Calculated properties

We ran DD-RSH-CAM on Pb at the B position (Pb(B)) in cubic boron nitride (remark: spin-orbit coupling matters here, and is left out; not converged with the cell's size; this method missed its lab check) and found that its ε(0/+) − E_v is 5.48 eV and its E_c − ε(0/+) is 1.06 eV. We ran DD-RSH-CAM on a Ti interstitial (Ti(i)) in luzonite Ga0.75Al0.25As (alloy with ordered site occupancies) (remark: a lower state may be missing; less sure for a partly filled d or f shell; this method missed its lab check) and found that its ε(+/2+) − E_v is 0.78 eV and its E_c − ε(+/2+) is 1.11 eV. We ran DFT-r2SCAN on Ti on Si's site next to interstitial H in β-Si3N4 [P63/m] (net spin 0 μB at charge +1 and 1 μB at charge 0, in a metastable form at charge 0) (remark: this method missed its lab check) and found that its ε(0/+) − E_v is 2.43 eV and its E_c − ε(0/+) is 2.56 eV. When a P-on-Ga antisite defect (P(Ga)) in zinc-blende gallium phosphide [F-43m] (μ_tot(q = +1) = 1 μB, μ_tot(q = 0) = 0 μB) is calculated with DD-r²SCAN, the ε(0/+) − E_v is 1.29 eV and the E_c − ε(0/+) is 1.06 eV. We ran G0W0@r²SCAN + r²SCAN relaxation energies on a Ti interstitial (Ti(i)) in ordered In0.5Al0.5P [P-4m2] (remark: a lower state may be missing; less sure for a partly filled d or f shell; a charge may not be stable; an unsure finite-size correction; not converged with the cell's size; not checked against measurements) and found that its ε(3+/4+) − E_v is 0.26 eV. We ran r²SCAN+rVV10 on adjacent substitutional manganese (on the tungsten site) and oxygen (on the selenium site) in free-standing monolayer 2H-WSe2 (remark: such values missed their lab check) and found that its ε(2-/-) − E_v is 2.16 eV, its E_c − ε(2-/-) is -0.45 eV and its charge-state transition energy E(-1/-2) on the absolute vacuum scale is -3.19 eV. When an Au interstitial (Au(i)) in ordered Sc0.125Al0.875N [Cm] (alloy with ordered site occupancies) is calculated with DD-RSH-CAM (remark: a lower state may be missing; spin-orbit coupling matters here, and is left out; less sure for a partly filled d or f shell; a charge may not be stable; this method missed its lab check), the ε(3-/2-) − E_v is 5.90 eV and the E_c − ε(3-/2-) is 0.10 eV. When the Ca–Hf complex (Ca(Y)–Hf(Y)) in cubic yttrium oxide (lowest formation energy configuration for each q) is calculated with DD-r²SCAN (remark: not checked against measurements), the ε(0/+) − E_v is 1.13 eV, the dε(+1/0)/dP, referenced to the VBM is -9 meV/GPa and the pressure coefficient of the (+1/0) transition level relative to the conduction band, as depth below the CBM is 38 meV/GPa. We ran DFT-HSE06 on vanadium at the Si position in silicon carbodiimide nitride (Si2CN4) [Aea2] (remark: less sure for a partly filled d or f shell; the host's gap may be too narrow; this method missed its lab check) and found that its ε(0/+) − E_v is 1.40 eV, its E_c − ε(0/+) is 4.38 eV, its ε(-/0) − E_v is 2.79 eV and its E_c − ε(-/0) is 2.99 eV. When the Mn–Li complex (Mn(Ga)–Li(i)) in wurtzite gallium nitride (lowest formation energy configuration for each q) is calculated with DFT-r2SCAN (remark: not checked against measurements), the ε(0/+) − E_v is 0.96 eV, the dε(+1/0)/dP, referenced to the VBM is 11 meV/GPa and the pressure coefficient of the (+1/0) transition level relative to the conduction band, as depth below the CBM is 25 meV/GPa. We ran r²SCAN+rVV10 with HSE06 band edges on Pb at the Cd position (Pb(Cd)) in hexagonal cadmium sulfide (remark: spin-orbit coupling matters here, and is left out) and found that its ε(+/2+) − E_v is 0.36 eV, its E_c − ε(+/2+) is 1.86 eV, its ε(0/+) − E_v is 0.85 eV and its E_c − ε(0/+) is 1.38 eV. We ran DFT-HSE06 on Ru on Cd's site in zinc-blende CdTe [F-43m] (net spin 3 μB at charge +1 and 4 μB at charge 0, in a metastable form at charge +1) (remark: a lower electronic state was found) and found that its ε(0/+) − E_v is 0.15 eV and its E_c − ε(0/+) is 1.36 eV. When Si at the S position (Si(S)) in ordered GeSe0.25S0.75 [P-1] (chemically ordered alloy, 2i site, 3 Ge neighbors, mean bond length 2.44 Å) is calculated with DD-RSH-CAM (remark: may be too deep), the ε(2-/0) − E_v is 0.69 eV and the E_c − ε(2-/0) is 0.88 eV. When the Lu–Sn complex (Lu(Hf)–Sn(Hf)) in m-hafnium oxide (lowest formation energy configuration for each q) is calculated with DFT-HSE06 (remark: not checked against measurements), the ε(-/0) − E_v is 0.58 eV, the dε(0/-1)/dP, referenced to the VBM is -9 meV/GPa and the pressure coefficient of the (0/-1) transition level relative to the conduction band, as depth below the CBM is 9 meV/GPa. When La on Al's site next to Zr on Al's site in alpha-Al2O3 [R-3c] (in its lowest form at each charge) is calculated with DFT-r2SCAN (remark: its two charges lie on unlike sites or axes; not checked against measurements), the ε(-/0) − E_v is 6.17 eV, the dε(0/-1)/dP, referenced to the VBM is 20 meV/GPa and the pressure coefficient of the (0/-1) transition level relative to the conduction band, as depth below the CBM is 30 meV/GPa. When Cd on Si's site in HfSiO4 [I41/amd] is calculated with r²SCAN with HSE06 band edges + a polaron self-interaction correction (remark: may be too deep; the host's gap may be too narrow; the carriers probably lie mostly on the host's atoms), the ε(2-/-) − E_v is 2.41 eV and the E_c − ε(2-/-) is 4.83 eV.